We ran r²SCAN+U on triclinic Ba2Co4O7Cl (space group P-1, triclinic) and found that its states at the Fermi level per eV per atom of its element (Ba 5d) is 0.032, its states at the Fermi level per eV per atom of its element (Co 3d) is 0.77, its states at the Fermi level per eV per atom of its element (Cl 3p) is 0.004 and its states at the Fermi level per eV per atom of its element (O 2p) is 0.13.
When ScInGe (space group Cmcm) is calculated with r²SCAN, the states at the Fermi level per eV per atom of its element (Sc 3d) is 0.47, the states at the Fermi level per eV per atom of its element (In 5s) is 0.086, the states at the Fermi level per eV per atom of its element (In 5p) is 0.089, the states at the Fermi level per eV per atom of its element (Ge 4s) is 0.013 and the states at the Fermi level per eV per atom of its element (Ge 4p) is 0.28.
When orthorhombic Zr8VSn2 (space group Immm, orthorhombic) is calculated with r²SCAN, the states at the Fermi level per eV per atom of its element (Zr 4d) is 0.89, the states at the Fermi level per eV per atom of its element (V 3d) is 0.54, the states at the Fermi level per eV per atom of its element (Sn 5s) is 0.020 and the states at the Fermi level per eV per atom of its element (Sn 5p) is 0.17.
We ran r²SCAN on orthorhombic CeEuNi2Sn4 (space group Amm2, orthorhombic) and found that its states at the Fermi level per eV per atom of its element (Ce 5d) is 0.59, its states at the Fermi level per eV per atom of its element (Ce 4f) is 0.51, its states at the Fermi level per eV per atom of its element (Eu 5d) is 0.38, its states at the Fermi level per eV per atom of its element (Eu 4f) is 0.81, its states at the Fermi level per eV per atom of its element (Ni 3d) is 0.52 and its states at the Fermi level per eV per atom of its element (Sn 5s) is 0.048.
When Rh2Zn3Sn2 (space group P63/mmc) is calculated with r²SCAN, the states at the Fermi level per eV per atom of its element (Rh 4d) is 0.49, the states at the Fermi level per eV per atom of its element (Zn 3d) is 0.011, the states at the Fermi level per eV per atom of its element (Sn 5s) is 0.074 and the states at the Fermi level per eV per atom of its element (Sn 5p) is 0.52.
When Y9In3N2 (space group P-3m1) is calculated with r²SCAN, the states at the Fermi level per eV per atom of its element (Y 4d) is 0.86, the states at the Fermi level per eV per atom of its element (In 5s) is 0.004, the states at the Fermi level per eV per atom of its element (In 5p) is 0.14 and the states at the Fermi level per eV per atom of its element (N 2p) is 0.075.
When MnSbTe4 (space group C2/m) is calculated with r²SCAN+rVV10, the states at the Fermi level per eV per atom of its element (Mn 3d) is 0.32, the states at the Fermi level per eV per atom of its element (Sb 5s) is 0.16, the states at the Fermi level per eV per atom of its element (Sb 5p) is 0.11, the states at the Fermi level per eV per atom of its element (Te 5s) is 0.014 and the states at the Fermi level per eV per atom of its element (Te 5p) is 0.54.
When cubic TaVMn4 (space group F-43m, cubic) is calculated with r²SCAN, the states at the Fermi level per eV per atom of its element (Ta 5d) is 0.52, the states at the Fermi level per eV per atom of its element (V 3d) is 0.87 and the states at the Fermi level per eV per atom of its element (Mn 3d) is 0.53.
We ran r²SCAN on monoclinic Ti4Mo2Au3C3 (space group C2/c, monoclinic) and found that its states at the Fermi level per eV per atom of its element (Ti 3d) is 0.70, its states at the Fermi level per eV per atom of its element (Mo 4d) is 0.68, its states at the Fermi level per eV per atom of its element (Au 5d) is 0.13 and its states at the Fermi level per eV per atom of its element (C 2p) is 0.068.
We ran r²SCAN on cubic ScCuZn2 (space group F-43m, cubic) and found that its states at the Fermi level per eV per atom of its element (Sc 3d) is 0.86, its states at the Fermi level per eV per atom of its element (Cu 3d) is 0.081 and its states at the Fermi level per eV per atom of its element (Zn 3d) is 0.011.
When rhombohedral Tm2Fe17C3 (space group R-3m, rhombohedral) is calculated with r²SCAN, the states at the Fermi level per eV per atom of its element (Tm 5d) is 0.49, the states at the Fermi level per eV per atom of its element (Fe 3d) is 0.41 and the states at the Fermi level per eV per atom of its element (C 2p) is 0.62.
When MgTi5Ga3 (space group P63/mcm) is calculated with r²SCAN, the states at the Fermi level per eV per atom of its element (Ti 3d) is 1.16, the states at the Fermi level per eV per atom of its element (Ga 4s) is 0.009 and the states at the Fermi level per eV per atom of its element (Ga 4p) is 0.13.
We ran r²SCAN on BaMg2Au (space group Cmcm) and found that its states at the Fermi level per eV per atom of its element (Ba 5d) is 0.90 and its states at the Fermi level per eV per atom of its element (Au 5d) is 0.042.
We ran r²SCAN+rVV10 on cubic Y4Bi3 (space group I-43d, cubic) and found that its states at the Fermi level per eV per atom of its element (Y 4d) is 0.43, its states at the Fermi level per eV per atom of its element (Bi 6s) is 0.004 and its states at the Fermi level per eV per atom of its element (Bi 6p) is 0.056.
When tetragonal Sc2IrAgC (space group P4/mmm, tetragonal) is calculated with r²SCAN, the states at the Fermi level per eV per atom of its element (Sc 3d) is 0.28, the states at the Fermi level per eV per atom of its element (Ir 5d) is 0.16, the states at the Fermi level per eV per atom of its element (Ag 4d) is 0.026 and the states at the Fermi level per eV per atom of its element (C 2p) is 0.043.
We ran r²SCAN on orthorhombic Y2ZnSnGe (space group Pmmn, orthorhombic) and found that its states at the Fermi level per eV per atom of its element (Y 4d) is 0.40, its states at the Fermi level per eV per atom of its element (Zn 3d) is 0.007, its states at the Fermi level per eV per atom of its element (Sn 5s) is 0.006, its states at the Fermi level per eV per atom of its element (Sn 5p) is 0.17, its states at the Fermi level per eV per atom of its element (Ge 4s) is 0.005 and its states at the Fermi level per eV per atom of its element (Ge 4p) is 0.14.
We ran r²SCAN on hexagonal Y3Mg3CuAg2 (space group P-62m, hexagonal) and found that its states at the Fermi level per eV per atom of its element (Y 4d) is 1.39, its states at the Fermi level per eV per atom of its element (Cu 3d) is 0.081 and its states at the Fermi level per eV per atom of its element (Ag 4d) is 0.057.
We ran r²SCAN on cubic ScMgIr2 (space group Fm-3m, cubic) and found that its states at the Fermi level per eV per atom of its element (Sc 3d) is 0.33 and its states at the Fermi level per eV per atom of its element (Ir 5d) is 0.33.
When tetragonal YCu4Au8 (space group I4/mmm, tetragonal) is calculated with r²SCAN, the states at the Fermi level per eV per atom of its element (Y 4d) is 0.55, the states at the Fermi level per eV per atom of its element (Cu 3d) is 0.11 and the states at the Fermi level per eV per atom of its element (Au 5d) is 0.074.
When tetragonal In5Al (space group I4/mcm, tetragonal) is calculated with r²SCAN, the states at the Fermi level per eV per atom of its element (In 5s) is 0.13, the states at the Fermi level per eV per atom of its element (In 5p) is 0.32 and the states at the Fermi level per eV per atom of its element (Al 3p) is 0.23.
When monoclinic TiNbTe4 (space group C2/m, monoclinic) is calculated with r²SCAN+rVV10, the states at the Fermi level per eV per atom of its element (Ti 3d) is 1.11, the states at the Fermi level per eV per atom of its element (Nb 4d) is 1.36, the states at the Fermi level per eV per atom of its element (Te 5s) is 0.010 and the states at the Fermi level per eV per atom of its element (Te 5p) is 0.21.
We ran r²SCAN on orthorhombic Sc3Se4 (space group Cmmm, orthorhombic) and found that its states at the Fermi level per eV per atom of its element (Sc 3d) is 0.59 and its states at the Fermi level per eV per atom of its element (Se 4p) is 0.042.
When rhombohedral Ca3Y3MnS8 (space group R-3m, rhombohedral) is calculated with r²SCAN, the states at the Fermi level per eV per atom of its element (Ca 3d) is 0.26, the states at the Fermi level per eV per atom of its element (Y 4d) is 0.58, the states at the Fermi level per eV per atom of its element (Mn 3d) is 0.054 and the states at the Fermi level per eV per atom of its element (S 3p) is 0.023.
We ran r²SCAN on La2Pd3InSn4 (space group P-4m2) and found that its states at the Fermi level per eV per atom of its element (La 5d) is 0.53, its states at the Fermi level per eV per atom of its element (La 4f) is 0.10, its states at the Fermi level per eV per atom of its element (Pd 4d) is 0.19, its states at the Fermi level per eV per atom of its element (In 5s) is 0.039, its states at the Fermi level per eV per atom of its element (In 5p) is 0.14 and its states at the Fermi level per eV per atom of its element (Sn 5s) is 0.041.
When SrPd4P2 (space group Cmmm) is calculated with r²SCAN, the states at the Fermi level per eV per atom of its element (Sr 4d) is 0.34, the states at the Fermi level per eV per atom of its element (Pd 4d) is 0.38 and the states at the Fermi level per eV per atom of its element (P 3p) is 0.44.
We ran r²SCAN on monoclinic Au3Sn2Ge2 (space group C2/m, monoclinic) and found that its states at the Fermi level per eV per atom of its element (Au 5d) is 0.074, its states at the Fermi level per eV per atom of its element (Sn 5s) is 0.064, its states at the Fermi level per eV per atom of its element (Sn 5p) is 0.47, its states at the Fermi level per eV per atom of its element (Ge 4s) is 0.047 and its states at the Fermi level per eV per atom of its element (Ge 4p) is 0.28.
We ran r²SCAN on HfZrPd3 (space group C2/m) and found that its states at the Fermi level per eV per atom of its element (Hf 5d) is 0.87, its states at the Fermi level per eV per atom of its element (Zr 4d) is 0.98 and its states at the Fermi level per eV per atom of its element (Pd 4d) is 0.18.
We ran r²SCAN on rhombohedral Zr2Ir3Si (space group R-3m, rhombohedral) and found that its states at the Fermi level per eV per atom of its element (Zr 4d) is 0.59, its states at the Fermi level per eV per atom of its element (Ir 5d) is 0.33 and its states at the Fermi level per eV per atom of its element (Si 3p) is 0.26.
We ran r²SCAN on tetragonal Fe4Co3 (space group I4/mmm, tetragonal) and found that its states at the Fermi level per eV per atom of its element (Fe 3d) is 0.37 and its states at the Fermi level per eV per atom of its element (Co 3d) is 0.15.
When monoclinic Sr2Pd3Si2 (space group C2/m, monoclinic) is calculated with r²SCAN, the states at the Fermi level per eV per atom of its element (Sr 4d) is 0.17, the states at the Fermi level per eV per atom of its element (Pd 4d) is 0.14 and the states at the Fermi level per eV per atom of its element (Si 3p) is 0.33.
We ran r²SCAN on tetragonal Ca2Rh5GaP2 (space group P4/mbm, tetragonal) and found that its states at the Fermi level per eV per atom of its element (Ca 3d) is 0.072, its states at the Fermi level per eV per atom of its element (Rh 4d) is 0.30, its states at the Fermi level per eV per atom of its element (Ga 4s) is 0.036, its states at the Fermi level per eV per atom of its element (Ga 4p) is 0.22 and its states at the Fermi level per eV per atom of its element (P 3p) is 0.17.
When tetragonal Fe8Ir (space group I4/mmm, tetragonal) is calculated with r²SCAN, the states at the Fermi level per eV per atom of its element (Fe 3d) is 0.63 and the states at the Fermi level per eV per atom of its element (Ir 5d) is 0.47.